beta-germanium nitride(0001) surface, film thickness 6.2 Å by PBE → nearest-neighbor distance averaged over all atoms 1.811 Å, distance between the top and bottom atomic planes of the slab 5.329 Å, shortest nearest-neighbor distance 1.761 Å
delafossite silver indium oxide(11-20) surface, film thickness 9.8 Å by PBEsol → nearest-neighbor distance averaged over all atoms 2.067 Å, distance between the top and bottom atomic planes of the slab 8.245 Å, shortest nearest-neighbor distance 2.024 Å
PdAg3(11-20) surface in P-6m2, film thickness 8.4 Å by r2SCAN → nearest-neighbor distance averaged over all atoms 2.756 Å, distance between the top and bottom atomic planes of the slab 7.041 Å, shortest nearest-neighbor distance 2.649 Å
MnP-type molybdenum monoarsenide(010) surface, film thickness 10.1 Å by PBE → nearest-neighbor distance averaged over all atoms 2.498 Å, distance between the top and bottom atomic planes of the slab 8.767 Å, shortest nearest-neighbor distance 2.426 Å
Ge2SSe in Pmc21, atomically thin sheet, 2-layer slab by rVV10 → nearest-neighbor distance averaged over all atoms 2.509 Å, thickness between the outermost atoms 8.136 Å, mean layer spacing 5.501 Å
PdIn2 in I4/mmm, (010) surface, 3.7 Å film by r2SCAN → nearest-neighbor distance averaged over all atoms 2.741 Å, distance between the top and bottom atomic planes of the slab 2.280 Å, shortest nearest-neighbor distance 2.741 Å
GeSb2Se2Te2 in R3m, atomically thin sheet, 2-layer slab by rev-vdW-DF2 → nearest-neighbor distance averaged over all atoms 2.872 Å, thickness between the outermost atoms 24.53 Å, mean layer spacing 13.59 Å
WGeSi(110) surface in I4mm, film thickness 9.3 Å by PBE → nearest-neighbor distance averaged over all atoms 2.560 Å, distance between the top and bottom atomic planes of the slab 7.393 Å, shortest nearest-neighbor distance 2.508 Å
In2GaP3(11-20) surface in P3m1, film thickness 6.1 Å by PBEsol → nearest-neighbor distance averaged over all atoms 2.431 Å, distance between the top and bottom atomic planes of the slab 4.654 Å, shortest nearest-neighbor distance 2.315 Å
MgCdZn2S4 in Cm, (010) surface, 7.8 Å film by r2SCAN → nearest-neighbor distance averaged over all atoms 2.325 Å, distance between the top and bottom atomic planes of the slab 6.583 Å, shortest nearest-neighbor distance 2.246 Å
1T-hafnium diselenide in P-3m1, atomically thin sheet, 5-layer slab by PBE+D3(BJ) → nearest-neighbor distance averaged over all atoms 2.671 Å, thickness between the outermost atoms 27.48 Å, mean layer spacing 6.076 Å
Sb2O2BrI in P4mm, atomically thin sheet, 2-layer slab by PBE+D3(BJ) → nearest-neighbor distance averaged over all atoms 2.583 Å, thickness between the outermost atoms 14.50 Å, mean layer spacing 8.669 Å
NaSrP(10-10) surface in P-62m, film thickness 13.3 Å by PBE → nearest-neighbor distance averaged over all atoms 2.954 Å, distance between the top and bottom atomic planes of the slab 12.02 Å, shortest nearest-neighbor distance 2.825 Å
MnFe3 in Cmmm, (010) surface, 3.9 Å film by PBEsol (remark: doubtful) → nearest-neighbor distance averaged over all atoms 2.354 Å, distance between the top and bottom atomic planes of the slab 2.015 Å, shortest nearest-neighbor distance 2.171 Å
MgCdTe2(11-20) surface in R3m, film thickness 11.4 Å by r2SCAN → nearest-neighbor distance averaged over all atoms 2.771 Å, distance between the top and bottom atomic planes of the slab 9.689 Å, shortest nearest-neighbor distance 2.728 Å
InGaAs2 in R3m, (11-20) surface, 4.2 Å film by PBE → nearest-neighbor distance averaged over all atoms 2.505 Å, distance between the top and bottom atomic planes of the slab 2.892 Å, shortest nearest-neighbor distance 2.427 Å
TaMoN2(10-10) surface in P-3m1, film thickness 5.0 Å by PBEsol → nearest-neighbor distance averaged over all atoms 2.108 Å, distance between the top and bottom atomic planes of the slab 3.754 Å, shortest nearest-neighbor distance 2.095 Å
CaMgSi in Pnma, (010) surface, 8.8 Å film by PBEsol → nearest-neighbor distance averaged over all atoms 2.762 Å, distance between the top and bottom atomic planes of the slab 6.753 Å, shortest nearest-neighbor distance 2.620 Å
Cs5Sr2BiSb2(100) surface in I4mm, film thickness 6.0 Å by PBE → nearest-neighbor distance averaged over all atoms 3.635 Å, shortest nearest-neighbor distance 3.266 Å
HfTaS2Te2 in P2/m, atomically thin sheet, 1 layer thick by PBE+D3(BJ) → nearest-neighbor distance averaged over all atoms 2.604 Å, thickness between the outermost atoms 3.916 Å, a 3.545 Å, unit-cell parameter b 6.233 Å
CoPt2Ni2(010) surface in Imm2, film thickness 3.6 Å by PBEsol → nearest-neighbor distance averaged over all atoms 2.387 Å, distance between the top and bottom atomic planes of the slab 3.303 Å, shortest nearest-neighbor distance 2.294 Å
AlInO3 in R3c, (11-20) surface, 7.8 Å film by PBE → nearest-neighbor distance averaged over all atoms 1.914 Å, distance between the top and bottom atomic planes of the slab 7.105 Å, shortest nearest-neighbor distance 1.811 Å
VMoC2(10-10) surface in R-3m, film thickness 4.3 Å by PBEsol → nearest-neighbor distance averaged over all atoms 1.951 Å, distance between the top and bottom atomic planes of the slab 3.312 Å, shortest nearest-neighbor distance 1.868 Å
hcp iridium(0001) surface in P63/mmc, film thickness 11.1 Å by PBE → nearest-neighbor distance averaged over all atoms 2.698 Å, distance between the top and bottom atomic planes of the slab 8.771 Å, shortest nearest-neighbor distance 2.693 Å